crystal	method	remark	energy of adsorption from the free atom (negative for stable adsorption) [eV]
a single Co adatom on Cu(100) under 1.5% of biaxial compression	r²SCAN+rVV10	this method missed its lab check on metal adatoms	-3.410
Ru/Pt(2 ML)/Ru(0001) with the overlayer pseudomorphic, single adatom	RPBE	the same calculation in r2SCAN+rVV10 missed its lab check on metal adatoms; the adatom is metastable, as it's lower once it enters or rearranges the surface; the added element's arrangement is assumed	-3.796
single Mo atom adsorbed on a pseudomorphic Rh bilayer on Ir(111)	PBEsol	the same calculation in r2SCAN+rVV10 missed its lab check on metal adatoms; the added element's arrangement is assumed	-6.114
single H atom adsorbed on Mo(110)	RPBE	not checked against measurements	-2.871
a single Mo adatom on W(110) under 3% of biaxial tension	r²SCAN+rVV10	this method missed its lab check on metal adatoms	-5.460
Ru monomer on Ta(110) with a quarter of the first-layer atoms replaced by Au	r²SCAN+rVV10	this method missed its lab check on metal adatoms; the added element's arrangement is assumed	-6.366